First-principles data

Within DFT-r2SCAN, Ir3Ge7-type Mo3Sb7 is found to have a formation enthalpy of 0.00 eV per atom. Within DFT-r2SCAN, NbGaB (space group Cmcm) is found to have a formation enthalpy of -0.48 eV per atom. Li7AlTa2O10 (space group C2) was studied in DFT-r2SCAN, where its formation enthalpy equals -2.72 eV per atom. CsPt (space group P63/mmc) was studied in DFT-PBE, where its formation enthalpy equals -0.04 eV per atom. Within DFT-r2SCAN, RbHo3Al10C10 (space group P63/mmc) is found to have a formation enthalpy of -0.37 eV per atom. Within DFT-r2SCAN, AlTh2GeTe2 (space group Immm) is found to have a formation enthalpy of -0.99 eV per atom. Er2Cu4P5 (space group I4/mmm) was studied in DFT-r2SCAN, where its formation enthalpy equals -0.73 eV per atom. When PbO2 (rutile, P42/mnm) is measured, the formation enthalpy is -277 kJ/mol (298 K). PbO2 (space group P-3m1) was studied in r2SCAN+rVV10, where its formation enthalpy equals -0.87 eV per atom.